Computed values

We ran PET-OMAD-S (machine-learned potential) on Zn2CuRu (R-3m, no. 166) and found that its volume is 13 Å³/atom. When GeTiO3 (P4mm, no. 99) (4 GPa) is calculated with SCAN, the calculated smallest direct gap is 3.032 eV. When ordered Mg1.5Cd0.5Ag (P4/mmm, no. 123) is calculated with DFT-LDA (remark: doubtful: the k-mesh, or the interpolation on it, may be too coarse), the density of states within about 0.2 eV of the Fermi level is 0.290 states/eV per atom. We ran OFR2 on RbTe3 (C2/m) (remark: doubtful: it includes the strain energy of another functional's geometry) and found that its formation energy is -0.4 eV/atom. When Pt2Ti5Ta (P-4m2, no. 115) (using the TaTi5Fe2 cell parameters) is calculated with r2SCAN-L, the density of states within about 0.2 eV of the Fermi level is 0.874 states/eV per atom. We ran GGA-PBEsol on W3NbAl2N2 (P3m1) and found that its reflectance at 589 nm is 49.91 %, its refractive index at 589 nm is 4.166, its refractive index at 193 nm is 2.105 and its extinction coefficient at 193 nm is 2.597. When CClN (Pmmn, no. 59) (3 GPa) is calculated with r2SCAN+D3(BJ) (remark: doubtful), the hole mass (harmonic mean over directions) is 2.118 m_e. We ran r²SCAN on CdI3 (C2, no. 5) and found that its lattice constant a is 13.09 Å, its lattice constant b is 6.929 Å, its lattice constant c is 9.321 Å, its density is 4.495 g/cm³, its mean distance to the nearest neighbour is 2.835 Å and its β of the conventional cell is 120.5 °. We ran r²SCAN on IrLi2AgH6 (P-3m1, no. 164) and found that its hole mass (harmonic mean over directions) is 0.674 m_e. We ran HSE on La6GeTe3S2 (C2/m, no. 12) (uniaxial strain ∥ [010]: +2.4%) and found that its density of states within about 0.4 eV of the Fermi level is 0.375 states/eV per atom, its energy relative to the unstrained cell is 4.036 meV/atom and its uniaxial stress, positive in tension is 1.719 GPa. When In2BSbAs2 (Imm2, no. 44) is calculated with SevenNet-l3i5 (machine-learned potential), the bulk modulus is 49 GPa. We ran PET-OMat-S (machine-learned potential) on LaMg4Ge3 (P4/mmm, no. 123) and found that its volume is 22 Å³/atom.